Simulation summary

* half-Heusler TaPtGa, uniaxial strain ∥ [110]: +2%, transverse dimensions constant: r2SCAN meta-GGA nearest-neighbor distance averaged over all atoms 2.614 angstrom, shortest Pt–neighbor distance in the first coordination shell 2.614 angstrom, distance from platinum to the furthest atom in its first coordination sphere 2.635 angstrom
* Ta4FeCo (space group I422), +1.5% shear, axes [110] and [001]: DFT (PBEsol) softest optical mode frequency at q = 0 (negative if unstable) 92.42 1/cm
* HfZnNiAl (space group P63mc): AM05 V/N 14.9 Å^3/atom
* GaBP2 (space group P-4m2): WC formation energy -0.18 eV atom⁻¹